Calculated properties

3C-GaP, S dopant on a P site paired with a Ga monovacancy (S_P–V_Ga), charge 0, spin 1, about C3v symmetry, nucleus: S with 3 Ga at 2.35 Å, part of the defect, 3.81 Å from the atom with the most spin by HSE06 (remark: the isotropic part lacks core polarization) -> sulfur-33 hyperfine interaction principal value closest to zero -1.85 MHz, ³³S A-tensor eigenvalue with the middle absolute value -1.85 MHz, largest-magnitude principal component of A(³³S) -1.96 MHz
4H-SiC, S dopant on a C site paired with a S dopant on a C site (S_C–S_C), 4H polytype, charge +1, spin 1/2, on the hexagonal site of C and the quasi-cubic site of C, about Cs symmetry, nucleus: S with 4 Si at 2.17 to 2.55 Å, part of the defect, 3.36 Å from the atom with the most spin by HSE06 (remark: the isotropic part lacks core polarization) -> sulfur-33 hyperfine interaction principal value closest to zero 4.42 MHz, ³³S A-tensor eigenvalue with the middle absolute value 4.53 MHz, largest-magnitude principal component of A(³³S) 4.76 MHz